B–H bond scission of BH* to B* + H* over Mo(110) | harmonic transition-state theory on rev-vdW-DF2 (remark: this method missed its lab check on barriers) | log10 of the forward rate coefficient in s⁻¹ at 200 °C: 8.9 | log10 of the forward rate coefficient in s⁻¹ at 300 °C: 9.6 | log10 of the forward rate coefficient in s⁻¹ at 400 °C: 10.1 | lg(k_rev/s⁻¹) at 300 °C, site-normalised, unit coverages: 9.5
reaction Ru(dmpd)* + O* → Ru* + CH3C(CH2)CHC(CH3)CH2O* on Ru(0001), dmpd: 2,4-dimethylpentadienyl | harmonic transition-state theory on r²SCAN+rVV10//rev-vdW-DF2 (remark: the same calculation in rev-vdW-DF2 missed its lab check on barriers; the saddle is only one stage's, and another may be higher; DFT didn't follow the whole path; the saddle is mainly another motion than the bond's breaking) | lg(k_f/s⁻¹) at 200 °C, site-normalised, unit coverages: -14.1 | lg(k_f/s⁻¹) at 300 °C, site-normalised, unit coverages: -9.5 | lg(k_f/s⁻¹) at 400 °C, site-normalised, unit coverages: -6.2 | lg(k_rev/s⁻¹) at 300 °C, site-normalised, unit coverages: -0.6
surface reaction RhCl(CO)2(ads) + B(ads) → Rh(CO)2(ads) + BCl(ads) on Rh(111) bearing 23.8 preadsorbed B per nm², supercell area of 1.01 nm² | harmonic transition-state theory on rev-vdW-DF2 (remark: this method missed its lab check on clean surfaces' barriers; the surface itself rearranges; an adsorbed state may be short-lived; it may split as it lands; the layer has a lower arrangement that the search missed; the barrier may be too high, as the path starts above the reactants' lowest state; the layer rearranges into a lower form than its reference; may be too fast, as any rise to the separated fragments isn't counted) | lg(k_f/s⁻¹) at 200 °C, site-normalised, unit coverages: -7.6 | lg(k_f/s⁻¹) at 300 °C, site-normalised, unit coverages: -4.0 | lg(k_f/s⁻¹) at 400 °C, site-normalised, unit coverages: -1.5